DFT results

- Si(100)-(2×1) surface with every surface dimer terminated by one Cl per atom, etch step (*Si)2(*SiCl)SiCl → the surface without it + SiCl2(g) (SiCl2 leaving, with its neighbour's Cl), surface area of 1.18 nm² per cell: transition-state theory on r2SCAN+rVV10 (remark: this method missed its lab check on barriers; for the first to leave a perfect terrace; the products lie above the transition state) log10[k(25 °C)/s⁻¹] for crossing the barrier -70.5, log10[k(250 °C)/s⁻¹] for crossing the barrier -33.8, log10[k(600 °C)/s⁻¹] for crossing the barrier -14.3